Task: estimate the r2SCAN+rVV10 result for the (100) surface of tetragonal ruthenium iridium oxide RuIrO4 (I4_1md, tetragonal) (9.5 Å thick).
Answer: calculated band gap 0.0 eV

Q: What does r²SCAN give for hexagonal intermetallic IrCu3 (P6_3/mmc, hexagonal)?
A: The volume is 12 Å³/atom.

Task: estimate the HSE06 result for GeSb2Te4 (R3m).
Answer: calculated band gap 0.4 eV

Q: What does HSE06 give for silicon replacing gallium (site 1 of 3) in monoclinic indium gallium aluminum phosphide In3Ga3Al2P8 (Pm, monoclinic) (1 out of 6)?
A: The calculated widest gap near the Fermi level is 1.283 eV and the calculated gap between filled and empty levels is 0.000 eV.

Q: What does BEEF-vdW give for the (100) surface of monoclinic cobalt vanadium oxide CoVO4 (C2/m, monoclinic) (5.5 Å thick) (remark: doubtful: it includes the strain energy of another functional's geometry)?
A: The surface energy is 0.6 J/m2.

Task: estimate the PBEsol result for tetragonal NiTeO (P4/nmm, tetragonal).
Answer: lattice constant a 3.712 Å and lattice constant c 7.635 Å

Q: What does PBEsol give for bismuth replacing tin in trigonal intermetallic Zr6PdSn2 (P31m, trigonal) (1 out of 6)?
A: The density of states within about 0.4 eV of the Fermi level is 0.963 states/eV per atom.

Q: What does HSE06 give for a neutral vacant germanium site (next to 3 Ge, 5 Mo and 2 Si) in monoclinic Mo3Ge4Si2 (C2/m, monoclinic) (supercell of 27 atoms)?
A: The density of states within about 0.4 eV of the Fermi level is 0.337 states/eV per atom.

Q: What does HISS give for the (110) surface of Hf3ZrC4 (P4/mmm) (11.6 Å film)?
A: The density of states within about 0.2 eV of the Fermi level is 0.093 states/eV per atom.

Q: What does r²SCAN give for the (10-10) surface of hexagonal aluminum silicide Al5Si (P-62m, hexagonal) (12.7 Å thick)?
A: The mean distance to the nearest neighbour is 2.740 Å, the distance between the film's outermost nuclei is 11.15 Å and the shortest distance between two atoms is 2.706 Å.

Q: What does r²SCAN give for the (110) surface of Nb2WMo (P4/mmm) (9.0 Å film)?
A: The surface energy is 2.8 J/m2.

Task: estimate the PBEsol result for a neutral palladium-on-antimony antisite defect in trigonal palladium platinum antimonide PdPtSb2 (P-3m1, trigonal) (36-atom host supercell, chemical potentials taken from the elemental phases) (remark: doubtful).
Answer: formation energy 1.0 eV

Task: estimate the r²SCAN result for the (0001) surface of rhombohedral intermetallic Mg4Cu2Zn (R-3m, rhombohedral) (7.0 Å thick) (remark: doubtful).
Answer: density of states within about 0.2 eV of the Fermi level 0.360 states/eV per atom

Task: estimate the BEEF-vdW result for calcium replacing potassium in rhombohedral potassium silver aluminum fluoride KAg2AlF6 (R-3, rhombohedral) (1 out of 4) (remark: doubtful: it includes the strain energy of another functional's geometry).
Answer: substitution energy -1.5 eV

Task: estimate the mTASK result for a neutral vacant oxygen site (site 5 of 5) in monoclinic OsBa2HO6 (Cm, monoclinic) (supercell of 30 atoms) (remark: not the ground state).
Answer: net spin moment of the cell 5 μB and largest spin moment on one atom 1.329 μB

Q: What does HSE06 give for the (100) surface of YPt5Al2 (I4/mmm) (6.1 Å film) (remark: doubtful)?
A: The density of states within about 0.2 eV of the Fermi level is 0.252 states/eV per atom.

Q: What does r2SCAN+rVV10 give for the (11-20) surface of rhombohedral strontium nickel silicide SrNiSi2 (R3m, rhombohedral) (5.8 Å thick)?
A: The surface energy is 1.1 J/m2.

Q: What does PBEsol give for Pb substituting for In (4-fold site) in InBr2 (Pnna) (1 in 16)?
A: The substitution energy is 1.1 eV.

Q: What does HSE12s give for the (11-20) surface of rhombohedral molybdenum cobalt nickel silicide Mo2CoNiSi2 (R3m, rhombohedral) (7.7 Å thick) (remark: doubtful: it includes the strain energy of another functional's geometry)?
A: The surface energy is 2.1 J/m2.

Q: What does r²SCAN give for the (100) surface of orthorhombic hafnium iron phosphide HfFeP (Pnma, orthorhombic) (9.3 Å thick)?
A: The work function is 4.8 eV.

Q: What does PBEsol give for orthorhombic barium lead magnesium fluoride BaPbMgF6 (Cmcm, orthorhombic)?
A: The formation energy is -3.3 eV/atom.

Q: What does r²SCAN give for orthorhombic hafnium zirconium tin germanide Hf5ZrSn2Ge (Amm2, orthorhombic)?
A: The volume is 21 Å³/atom.

Q: What does PBEsol give for a (110) film of intermetallic NbWMo (~8 Å thick ({10-10} of the parent hexagonal lattice), outermost W replaced by Al)?
A: The work function is 4.0 eV.

Q: What does r²SCAN give for monoclinic barium tin oxide BaSn2O3 (C2/c, monoclinic)?
A: The calculated widest gap near the Fermi level is 1.377 eV and the calculated gap between filled and empty levels is 1.377 eV.